compound & space group & system & functional & result \\
\hline
HfZr$_3$Pb$_2$As$_2$ & P3m1 & at the lattice parameters of HfZr$_3$Sb$_2$As$_2$ & DFT (PBEsol) & elastic stiffness constant C$_{33}$ 169.9 GPa; elastic stiffness constant C$_{44}$ 109.2 GPa; isotropic Poisson ratio (VRH) 0.366 \\
CoGe4 & P3121 & on the lattice of RuGe4 & r2SCAN meta-GGA & elastic stiffness constant C$_{33}$ 159.6 GPa; elastic stiffness constant C$_{44}$ 47.93 GPa; isotropic Poisson ratio (VRH) 0.189; longitudinal sound velocity v$_l$ (polycrystalline) 4.532 km/s; transverse wave speed c$_T$ in a polycrystalline solid 2.806 km/s; Debye temperature (elastic) 355.4 K \\
Ti$_2$CoPtSi$_2$ & R3m & at the lattice parameters of Ti$_2$CoNiSi$_2$ & r2SCAN meta-GGA & elastic stiffness constant C$_{33}$ 317.8 GPa; elastic stiffness constant C$_{44}$ 56.63 GPa; isotropic Poisson ratio (VRH) 0.389; longitudinal sound velocity v$_l$ (polycrystalline) 6.246 km/s; transverse wave speed c$_T$ in a polycrystalline solid 2.661 km/s; Debye temperature (elastic) 367.3 K \\
C$_4$Cl$_3$CoO$_4$Ge & R3 & at the lattice parameters of C$_4$Cl$_3$CoO$_4$Si & HSE06+D3(BJ) & elastic stiffness constant C$_{33}$ 24.68 GPa; elastic stiffness constant C$_{44}$ 4.71 GPa; isotropic Poisson ratio (VRH) 0.313 \\
Y$_3$AlO$_6$ & R3 & - & DFT (PBEsol) & elastic stiffness constant C$_{33}$ 178.7 GPa; elastic stiffness constant C$_{44}$ 74.77 GPa; isotropic Poisson ratio (VRH) 0.300; longitudinal sound velocity v$_l$ (polycrystalline) 6.907 km/s; transverse wave speed c$_T$ in a polycrystalline solid 3.690 km/s; Debye temperature (elastic) 529.3 K \\
CaBi2HfO6 & R3 & - & r2SCAN meta-GGA & elastic stiffness constant C$_{33}$ 103.8 GPa; elastic stiffness constant C$_{44}$ 32.44 GPa; isotropic Poisson ratio (VRH) 0.367; longitudinal sound velocity v$_l$ (polycrystalline) 3.750 km/s; transverse wave speed c$_T$ in a polycrystalline solid 1.720 km/s; Debye temperature (elastic) 234.5 K \\
YScSe & P4/nmm & at the lattice parameters of YScTe & SG4 & elastic stiffness constant C$_{33}$ 75.86 GPa; elastic stiffness constant C$_{44}$ 34.66 GPa; isotropic Poisson ratio (VRH) 0.208; longitudinal sound velocity v$_l$ (polycrystalline) 3.949 km/s; transverse wave speed c$_T$ in a polycrystalline solid 2.398 km/s; Debye temperature (elastic) 272.9 K \\
TaPd6Sb & P4/mmm & - & HSE12s & elastic stiffness constant C$_{33}$ 232.5 GPa; elastic stiffness constant C$_{44}$ 38.49 GPa; isotropic Poisson ratio (VRH) 0.370; longitudinal sound velocity v$_l$ (polycrystalline) 4.464 km/s; transverse wave speed c$_T$ in a polycrystalline solid 2.030 km/s; Debye temperature (elastic) 272.6 K \\
Li$_3$AcSb$_2$ & P-3m1 & - & DFT (PBEsol) & elastic stiffness constant C$_{33}$ 88.35 GPa; elastic stiffness constant C$_{44}$ 30.92 GPa; isotropic Poisson ratio (VRH) 0.212; longitudinal sound velocity v$_l$ (polycrystalline) 3.789 km/s; transverse wave speed c$_T$ in a polycrystalline solid 2.291 km/s; Debye temperature (elastic) 262.5 K \\
TiAl$_4$ & I4/m & - & DFT (PBEsol) & elastic stiffness constant C$_{33}$ 160.6 GPa; elastic stiffness constant C$_{44}$ 62.63 GPa; isotropic Poisson ratio (VRH) 0.302 \\
MgB$_2$SiN$_4$ & I-42m & - & r2SCAN meta-GGA & elastic stiffness constant C$_{33}$ 483.4 GPa; elastic stiffness constant C$_{44}$ 209.2 GPa; isotropic Poisson ratio (VRH) 0.238; longitudinal sound velocity v$_l$ (polycrystalline) 12.22 km/s; transverse wave speed c$_T$ in a polycrystalline solid 7.162 km/s; Debye temperature (elastic) 1179 K \\
Sr$_2$AuP & R3m & - & LC-ωPBE+SOC & elastic stiffness constant C$_{33}$ 46.27 GPa; elastic stiffness constant C$_{44}$ 12.73 GPa; isotropic Poisson ratio (VRH) 0.275; longitudinal sound velocity v$_l$ (polycrystalline) 3.176 km/s; transverse wave speed c$_T$ in a polycrystalline solid 1.769 km/s; Debye temperature (elastic) 184.0 K \\
W2AlC & P63/mmc & - & HSE06 hybrid DFT & elastic stiffness constant C$_{33}$ 389.9 GPa; elastic stiffness constant C$_{44}$ 147.4 GPa; isotropic Poisson ratio (VRH) 0.276; longitudinal sound velocity v$_l$ (polycrystalline) 5.523 km/s; transverse wave speed c$_T$ in a polycrystalline solid 3.072 km/s; Debye temperature (elastic) 431.9 K \\
Ba$_4$HgPb$_2$ & R-3m & - & r2SCAN meta-GGA & elastic stiffness constant C$_{33}$ 40.64 GPa; elastic stiffness constant C$_{44}$ 14.60 GPa; isotropic Poisson ratio (VRH) 0.245; longitudinal sound velocity v$_l$ (polycrystalline) 2.571 km/s; transverse wave speed c$_T$ in a polycrystalline solid 1.495 km/s; Debye temperature (elastic) 140.3 K \\
Zr$_2$IrCo & R-3m & at the lattice parameters of Ti$_2$IrCo & DFT (PBEsol) & elastic stiffness constant C$_{33}$ 489.3 GPa; elastic stiffness constant C$_{44}$ 35.51 GPa; largest single-site spin moment (m$_{max}$) 0.637 μ_B; isotropic Poisson ratio (VRH) 0.450; longitudinal sound velocity v$_l$ (polycrystalline) 5.628 km/s; transverse wave speed c$_T$ in a polycrystalline solid 1.704 km/s \\
Mg$_8$Al & I4/mmm & - & DFT (PBEsol) & elastic stiffness constant C$_{33}$ 60.22 GPa; elastic stiffness constant C$_{44}$ 27.28 GPa; isotropic Poisson ratio (VRH) 0.273; longitudinal sound velocity v$_l$ (polycrystalline) 6.076 km/s; transverse wave speed c$_T$ in a polycrystalline solid 3.396 km/s; Debye temperature (elastic) 403.4 K \\
Sc$_3$TiSn$_2$N$_2$ & P3m1 & - & DFT (PBEsol) & elastic stiffness constant C$_{33}$ 248.4 GPa; elastic stiffness constant C$_{44}$ 82.46 GPa; isotropic Poisson ratio (VRH) 0.227; longitudinal sound velocity v$_l$ (polycrystalline) 6.376 km/s; transverse wave speed c$_T$ in a polycrystalline solid 3.791 km/s; Debye temperature (elastic) 497.7 K \\
Sc$_2$In$_2$GaN$_5$ & R-3m & - & PBEsol0 & elastic stiffness constant C$_{33}$ 432.1 GPa; elastic stiffness constant C$_{44}$ 101.3 GPa; isotropic Poisson ratio (VRH) 0.279; longitudinal sound velocity v$_l$ (polycrystalline) 7.435 km/s; transverse wave speed c$_T$ in a polycrystalline solid 4.115 km/s; Debye temperature (elastic) 611.7 K \\
SrPt$_3$B & P4mm & at the lattice parameters of CaPt$_3$B & DFT (PBEsol) & elastic stiffness constant C$_{33}$ 281.8 GPa; elastic stiffness constant C$_{44}$ 39.29 GPa; isotropic Poisson ratio (VRH) 0.375; longitudinal sound velocity v$_l$ (polycrystalline) 4.390 km/s; transverse wave speed c$_T$ in a polycrystalline solid 1.964 km/s; Debye temperature (elastic) 265.1 K \\
Ir7Pd2 & P-62m & on the lattice of Ni7Pd2 & r2SCAN meta-GGA & elastic stiffness constant C$_{33}$ 1319 GPa; elastic stiffness constant C$_{44}$ 153.8 GPa; isotropic Poisson ratio (VRH) 0.375; longitudinal sound velocity v$_l$ (polycrystalline) 6.714 km/s; transverse wave speed c$_T$ in a polycrystalline solid 3.007 km/s; Debye temperature (elastic) 443.0 K \\
InAl$_5$As$_4$Bi$_2$ & P3m1 & - & r2SCAN meta-GGA & elastic stiffness constant C$_{33}$ 120.4 GPa; elastic stiffness constant C$_{44}$ 22.14 GPa; isotropic Poisson ratio (VRH) 0.294; longitudinal sound velocity v$_l$ (polycrystalline) 4.362 km/s; transverse wave speed c$_T$ in a polycrystalline solid 2.355 km/s; Debye temperature (elastic) 262.4 K \\
CaTaNO2 & P4mm & - & HISS+SOC & elastic stiffness constant C$_{33}$ 83.91 GPa; elastic stiffness constant C$_{44}$ 68.15 GPa; isotropic Poisson ratio (VRH) 0.280; longitudinal sound velocity v$_l$ (polycrystalline) 5.330 km/s; transverse wave speed c$_T$ in a polycrystalline solid 2.946 km/s; Debye temperature (elastic) 414.3 K \\
RhIn$_2$ & I4/mcm & - & BLYP & elastic stiffness constant C$_{33}$ 98.85 GPa; elastic stiffness constant C$_{44}$ 24.68 GPa; isotropic Poisson ratio (VRH) 0.281; longitudinal sound velocity v$_l$ (polycrystalline) 3.218 km/s; transverse wave speed c$_T$ in a polycrystalline solid 1.776 km/s; Debye temperature (elastic) 208.9 K \\
SrTiH$_4$ & R-3m & - & r2SCAN meta-GGA & elastic stiffness constant C$_{33}$ 175.6 GPa; elastic stiffness constant C$_{44}$ 51.89 GPa; isotropic Poisson ratio (VRH) 0.266; longitudinal sound velocity v$_l$ (polycrystalline) 5.866 km/s; transverse wave speed c$_T$ in a polycrystalline solid 3.313 km/s; Debye temperature (elastic) 498.0 K \\